DFT results

added Ru atom in a-Al3O3N, charge 0, mean over cells' lowest sites
functional: HSE06 on r²SCAN geometries
remark: not checked against measurements; a learned potential made the glass
solution energy (against a free Ru atom): -1.47 eV

Ti (titanium) (P6_3/mmc), interstitial B (B_i), most stable site, B next to 6 Ti, B taken from B2H6 with release of H2
functional: PBEsol on rescaled r²SCAN geometries
remark: the same calculation in r2SCAN missed its lab check on heats of solution
solution energy (without zero-point energy): -0.13 eV
solution energy (with zero-point energy from r2SCAN): -0.46 eV

ZrB2 (zirconium diboride) (P6/mmm), interstitial Co (Co_i)
functional: RPBE on r²SCAN geometries
remark: not checked against measurements; may not be converged with the cell's size; it pushes an atom of B off its site
solution energy (against bulk Co): 6.01 eV

silicon oxycarbide (amorphous, 9 at% C, 0 at% H, model formula Si42C10O64), one Ar atom, at one cell's lowest site, centred 3.41 Å from the nearest atom of the undisturbed glass, closest contact Ar to O 3.42 Å
functional: rev-vdW-DF2 on r²SCAN+rVV10 geometries
remark: not checked against measurements; the glass is a bond-switching model
solution energy (from the free gas, negative if bound): -0.25 eV

a-GeS2, one H2 molecule, at one cell's lowest site, centred 3.36 Å from the nearest atom of the undisturbed glass, closest contact H to S 3.13 Å
functional: r²SCAN on r²SCAN+rVV10 geometries
remark: not checked against measurements; a learned potential made the glass
solution energy (from the free gas, negative if bound): -0.02 eV

TiAlN2 (I41/amd), Mn on Al's site, an ordered alloy
functional: RPBE on r²SCAN geometries
remark: not checked against measurements
solution energy (against bulk Mn and bulk Al): 1.51 eV

hydrogenated amorphous silicon carbonitride (SiCN:H) with 39% H (modelled as Si36N22C28H54), one Kr atom, at one cell's lowest site, centred 2.97 Å from the nearest atom of the undisturbed glass, closest contact Kr to H 2.97 Å
functional: rev-vdW-DF2 on r²SCAN+rVV10 geometries
remark: not checked against measurements; the glass is a bond-switching model
solution energy (from the free gas, negative if bound): -0.34 eV

an extra Al atom in amorphous GeO2, charge +1, Fermi level at mid-gap, mean over cells' lowest sites
functional: r²SCAN+rVV10 on r²SCAN geometries
remark: not checked against measurements; a learned potential made the glass
solution energy (against bulk Al): -4.42 eV
solution energy (against a free Al atom): -8.16 eV